First-principles data

C1 Ti1 V1 (space group R3m, rhombohedral) | PBEsol | volume 11.7 Å³/atom